Computed values

Task: estimate the rev-vdW-DF2 result for CHCHCH adsorbed on Si-terminated IrSi(011) (axes b < a < c) (remark: this method missed its lab check).
Answer: formation energy (against CH4(g) and H2(g)) 2.91 eV

Q: What does r²SCAN give for an O atom (bonded to 1 Ga and 3 Zn; 3.36 Å from the defect) at an O vacancy (charge 0; the missing O was bonded to 1 In, 1 Ga and 1 Zn; nearest metals Zn at 1.7 Å, In at 1.7 Å, Ga at 2.8 Å, In at 3.1 Å and Ga at 3.3 Å) in low-density a-InGaZnO₄ model with ρ = 5.24 g·cm⁻³ (remark: such values missed their lab check; a learned potential made the glass)?
A: The quadrupole coupling C_Q of ¹⁷O is 1.00 MHz and the field-gradient asymmetry η is 0.85.

Task: estimate the HSE06-D3(BJ)//r2SCAN+rVV10 result for MoO2Cl2 adsorbed on a full inhibitor layer of bis(dimethylamino)dimethylsilane (bound by SiMe2(NMe2)2 + H* → SiC4H12N* + C2H7N; 2.0 per nm²) on amorphous TiO₂ surface with an OH density of 4.1 nm⁻² (1.46 nm² supercell) (remark: not checked against measurements; one patch of a glass that a learned potential made).
Answer: molecular adsorption energy (negative if bound) -1.27 eV

Task: estimate the r²SCAN result for a-In-Ga-Zn-O (In:Ga:Zn = 1:4:1) containing an O_i defect (at a site where it rests at charge 0 as a peroxide ion, with O bonded to Ga at 1.90 Å, Zn at 2.00 Å, and O bonded to Ga at 2.00 Å, Ga at 2.18 Å, Fermi level at the conduction band minimum, against ½O2) (remark: a learned potential made the glass; not checked against measurements, and a related check on crystals missed; one site in one model).
Answer: formation energy (charge 0) 1.05 eV and formation energy (charge -2) -1.91 eV